{"compound": "amorphous InGaZnO_x (In/Ga/Zn molar ratio 3/1/1)", "system": "O vacancy (charge +1; the missing O was bonded to 2 In, 1 Ga and 1 Zn; nearest metals Ga at 1.9 Å, In at 2.4 Å, In at 2.5 Å, Zn at 2.5 Å and In at 3.6 Å)", "method": "HSE06", "remark": "not checked against measurements; a learned potential made the glass; it may ionize in a larger cell", "relative energy referenced to the average of the two adjacent charge states (if positive, not stable at any Fermi level) [eV]": 0.46}
{"compound": "surface reaction CH3I_ads → CH3_ads + I_ads on NiAl(110), Al/Ni termination", "method": "RPBE//rev-vdW-DF2", "remark": "not checked against measurements", "energy of reaction with all species adsorbed separately [eV]": -0.69}
{"compound": "bond scission of adsorbed CHC(C)NH2 that gives CC(C)NH2* and H* on cobalt (0001)", "method": "harmonic transition-state theory on rev-vdW-DF2", "remark": "this method missed its lab check on barriers", "200 °C forward rate constant, log10(k/s⁻¹)": 7.6, "300 °C forward rate constant, log10(k/s⁻¹)": 8.6, "400 °C forward rate constant, log10(k/s⁻¹)": 9.3, "log10 of the reverse rate constant in s⁻¹ at 300 °C, per site at unit coverages": 8.7}
{"compound": "single gas-phase pair of neutral Cr and Co atoms", "system": "lowest-lying electronic state obtained", "method": "scalar-relativistic r²SCAN", "energy of the second-lowest electron configuration found relative to the lowest at r = 0.8 Å [eV]": 0.03, "energy of the second-lowest electron configuration found relative to the lowest at r = 0.9 Å [eV]": 0.29, "energy of the second-lowest electron configuration found relative to the lowest at r = 1 Å [eV]": 0.12, "energy of the second-lowest electron configuration found relative to the lowest at r = 1.1 Å [eV]": 0.09, "energy of the second-lowest electron configuration found relative to the lowest at r = 1.2 Å [eV]": 0.28, "energy of the second-lowest electron configuration found relative to the lowest at r = 1.3 Å [eV]": 0.30}
{"compound": "reaction Ir(hfac)* + O* → Ir* + CF3C(O)2CHC(CF3)O* on Ir(111)", "system": "hfac: hexafluoroacetylacetonate", "method": "harmonic transition-state theory on rev-vdW-DF2", "remark": "this method missed its lab check on barriers; the saddle is only one stage's, and another may be higher; DFT didn't follow the whole path", "log₁₀(k_1/s⁻¹), forward step, per site with θ = 1 for each adsorbed reactant, T = 200 °C": -10.8, "log₁₀(k_1/s⁻¹), forward step, per site with θ = 1 for each adsorbed reactant, T = 300 °C": -7.0, "log₁₀(k_1/s⁻¹), forward step, per site with θ = 1 for each adsorbed reactant, T = 400 °C": -4.4, "log10 of the reverse rate constant in s⁻¹ at 300 °C, per site at unit coverages": 0.0}
{"compound": "β-Si3N4", "space_group": "P63/m", "system": "Re on Si's site, net spin 1 μB at charge 0 and 0 μB at charge -1", "method": "r2SCAN", "remark": "this method missed its lab check", "(0/-) acceptor level above the valence band [eV]": 2.93, "(0/-) acceptor level below the conduction band [eV]": 2.06}
{"compound": "a free-standing (100) film of 6 cation layers cut from polar orthorhombic (Pca21) Hf0.5Zr0.5O2", "system": "polar axis c, Hf and Zr in alternate planes, with 1 × (3 O replaced by 2 N) on each face per 26 Å² cell", "method": "r²SCAN+rVV10", "remark": "not checked against measurements", "average cation Bader charge in cation layer 1 (counted from the positive polar surface) [e]": 2.46, "average cation Bader charge in cation layer 2 (counted from the positive polar surface) [e]": 2.53, "average cation Bader charge in cation layer 3 (counted from the positive polar surface) [e]": 2.67, "average cation Bader charge in cation layer 4 (counted from the positive polar surface) [e]": 2.67, "average cation Bader charge in cation layer 5 (counted from the positive polar surface) [e]": 2.57, "average cation Bader charge in cation layer 6 (counted from the positive polar surface) [e]": 2.46}
{"compound": "transition state for the gas-phase silylation reaction GeCl4 + SiHCl3 → GeCl3SiCl3 + HCl", "system": "singlet PES", "method": "ωB97X-D3(BJ)", "modulus of the imaginary frequency ω‡ [1/cm]": 1186, "length of the additional Cl-Si bond between the two reactants [Å]": 3.40, "MBO(Cl–Si) for the additional bond between reactants 1 and 2": 0.13, "length of the additional Ge-H bond between the two reactants [Å]": 1.78, "MBO(Ge–H) for the additional bond between reactants 1 and 2": 0.23, "overall charge on the first reactant's atoms by Hirshfeld (stockholder) partitioning [e]": -0.14}
{"compound": "the reaction AlClF2* → AlF2* + Cl* on Al-terminated RuAl(100)", "method": "rev-vdW-DF2", "remark": "this method missed its lab check", "activation energy from the adsorbed reactant [eV]": 0.85, "E_TS − E(gas-phase reactant) [eV]": -1.93}
{"compound": "SiHCl3 on TiN(111) terminated by a complete O layer in the following N positions, with H on one third of the O", "system": "molecular adsorption, coverage 1.08 nm⁻²", "method": "r²SCAN+rVV10", "remark": "not checked against measurements; an idealized termination", "E_ad (negative values indicate attraction to the surface) [eV]": -0.51}
{"compound": "MoCpN adsorbed on Mo(111)", "method": "r²SCAN+rVV10//rev-vdW-DF2", "remark": "the same calculation in rev-vdW-DF2 missed its lab check", "formation energy ΔE_f with respect to solid molybdenum and gaseous CH4, NH3 and H2 [eV]": 3.53}
{"compound": "clean (111) facet of Cu", "system": "reaction Si2Cl6 → Si2Cl5* + Cl* at a full inhibitor layer of butanethiol (bound by BuSH → C4H9S* + ½ H2; 6.1 per nm²), less one molecule per cell,, 1.48 nm² surface unit cell, gas-phase pressure of 10 Pa", "method": "transition-state theory on rev-vdW-DF2//r²SCAN+rVV10", "remark": "not checked against measurements; the inhibitors move aside, over an unknown barrier; with estimated vibrations", "log10(k/s⁻¹) from the adsorbed state at 400 °C": -1.8}
{"compound": "surface reaction CH3CHCH2_ads → CH2CHCH2_ads + H_ads on Rh(111) with 4.0 × 10¹⁴ cm⁻² of preadsorbed CH3C", "system": "periodic surface cell of 1.01 square nanometres", "method": "optB88-vdW//rev-vdW-DF2", "remark": "not checked against measurements", "energy of reaction with all species adsorbed separately [eV]": -0.38}
{"compound": "wolfram", "space_group": "Im-3m", "system": "S interstitial at the 1/2⟨111⟩ 71° mixed dislocation, Burgers vector b = 1/2⟨111⟩, ξ = ⟨111⟩, glide on (110), linear defect density of 1 per 8.2 Å", "method": "r²SCAN on PBEsol geometries", "remark": "this method missed its lab check", "defect–dislocation binding energy, positive for attraction [eV]": 6.31}
{"compound": "gaseous EtCHO", "system": "name: propanal", "method": "ωB97X-D3(BJ)", "length of the shortest C-H bond [Å]": 1.091, "longest C–H bond distance [Å]": 1.111, "smallest carbon-carbon bond distance [Å]": 1.507, "C-C bond length (max.) [Å]": 1.521, "R_C–O [Å]": 1.203}
{"compound": "aminated monoclinic HfO2(001) surface carrying 3.8 μ-NH2 and 3.8 μ-OH groups per nm²", "system": "etch step *Hf + *OH + HF(g) → *Hf-F + H2O(g) (HF turning OH into H2O), in-plane supercell area: 1.06 nm2", "method": "transition-state theory on rev-vdW-DF2//r²SCAN+rVV10", "remark": "not checked against measurements; the products lie above the transition state; the surface is metastable, as it has a lower form", "log10 of the reaction rate per free site (s⁻¹) from the gas at 1 Torr and 600 °C": 3.9}